Calculated properties

r2SCAN+rVV10 gives a wurtzite-phase GaN (0001) layer between two grounded Zr-terminated ZrB$_{2}$ (0001) contacts (8 cation planes thick, AlB2-type ZrB2 strained to fit the film, abrupt single-domain model, at the interface that the polarization points away from) (remark: not checked against measurements) an area-normalised count of contacts from film nitrogen to electrode zirconium of 34.2 per nm², a minimum N(film)–Zr(electrode) interatomic distance d$_{min}$ of 2.53 Å, an average length of interfacial contacts between N atoms of the film and Zr atoms of the electrode of 2.53 Å, an area-normalised count of contacts from film gallium to electrode zirconium of 34.2 per nm², a minimum Ga(film)–Zr(electrode) interatomic distance d$_{min}$ of 3.10 Å and an average length of interfacial contacts between Ga atoms of the film and Zr atoms of the electrode of 3.10 Å. r2SCAN+rVV10 predicts that a wurtzite-phase Al$_{0.67}$Sc$_{0.33}$N (0001) layer between two grounded Zr-terminated ZrB$_{2}$ (0001) contacts (8 cation planes thick, ordered alloy with zigzag chains of the rarer cation, AlB2-type ZrB2 strained to fit the film, abrupt single-domain model, at the interface that the polarization points toward) (remark: not checked against measurements) has an area-normalised count of contacts from film nitrogen to electrode zirconium of 3.6 per nm², a minimum N(film)–Zr(electrode) interatomic distance d$_{min}$ of 2.89 Å, an average length of interfacial contacts between N atoms of the film and Zr atoms of the electrode of 2.89 Å, an area-normalised count of contacts from film aluminum to electrode zirconium of 21.7 per nm², a minimum Al(film)–Zr(electrode) interatomic distance d$_{min}$ of 2.99 Å and an average length of interfacial contacts between Al atoms of the film and Zr atoms of the electrode of 3.00 Å.